Computed values

Q: What does PBEsol give for Co$_3$Cu$_3$O$_8$ in R$\bar{3}$m?
A: The near-Fermi-level density of states (DOS, window half-width ≈ 0.4 eV) is 0.749 states/eV per atom, the near-E$_F$ spin polarization is 10.56 % and the highest spin magnetic moment among all atomic sites is 2.034 μ_B.

Task: estimate the PET-OMAD-S (machine-learned potential) result for Al4NAs2Sb in Pmm2.
Answer: incompressibility 79 GPa

Q: What does PBEsol give for boron subphosphide (B$_6$P) in R$\bar{3}$m ((10$\bar{1}$0)-plane biaxial strain: +2%)?
A: The static ε$_r$ is 8.

Q: What does HSE06@PBE give for a 2D form of BiSbTe$_3$ (biaxial strain ε$_∥$ = +3.2%)?
A: The E$_{vac}$ − E$_{VBM}$ is 5.4 eV.

Task: estimate the PET-OMat-S (machine-learned potential) result for dhcp palladium in P6$_3$/mmc.
Answer: lowest Γ-point phonon frequency excluding acoustic modes (imaginary reported as negative) 52.05 cm^-1

Q: What does RPBE give for a 2D form of ordered In$_{0.5}$Ga$_{0.5}$S (biaxial strain ε$_∥$ = -1%)?
A: The theoretical minimum vertical band gap is 1.924 eV.

Task: estimate the r2SCAN result for Nb2CN in Pmm2 (-2% biaxial strain in the (100) plane).
Answer: theoretical band-gap energy 0.0 eV

Task: estimate the PBEsol result for ordered Ge$_{0.25}$Si$_{0.75}$ in Cm (under uniaxial strain of +0.75% in the [100] direction).
Answer: volume per atom 21 Å³/atom

Q: What does PBE give for RhAl$_2$ in P4/mmm (shear strain of +4.5% between the [100] and [001] directions)?
A: The avg. NN distance r$_{NN}$ is 2.517 Å, the minimum first-shell distance around Al is 2.499 Å and the longest Al bond length in the first coordination shell is 3.016 Å.

Task: estimate the r2SCAN result for SnTi$_2$Sr$_3$O$_9$ in P4/mmm.
Answer: m$_e$* 0.67 mₑ

Task: estimate the r2SCAN+rVV10 result for a 2D form of thallium iodide (TlI) (biaxial strain ε$_∥$ = +3%).
Answer: E(ε) − E(0) 9.278 meV/atom and average in-plane stress (tensile positive) 0.775 N/m

Q: What does PET-OMat-S (machine-learned potential) give for Ga$_2$SrLi$_2$ in I4/mmm ((001)-plane biaxial strain: +3%)?
A: The E(ε) − E(0) is 6.934 meV/atom and the ⟨σ$_∥$⟩ (tension positive) is 1.618 GPa.

Q: What does PET-MAD-S 1.6 (machine-learned potential) give for AlIn$_3$P$_2$As$_2$ in Cm?
A: The heat of formation is -0.4 eV atom⁻¹.

Task: estimate the PBE result for ordered Sn$_{0.5}$Si$_{0.5}$O$_2$ in I$\bar{4}$m2.
Answer: incompressibility 160 GPa

Task: estimate the PET-OMAD-S (machine-learned potential) result for Sn$_2$CuAu in P$\bar{3}$m1 (under uniaxial strain of +1.5% in the [0001] direction).
Answer: E(ε) − E(0) 1.599 meV/atom and uniaxial normal stress (compression negative) 1.610 GPa

Q: What does PBEsol+D3(BJ) give for BaCdC2O6 in R-3m?
A: The directionally averaged hole effective mass (harmonic mean) is 1.927 mₑ.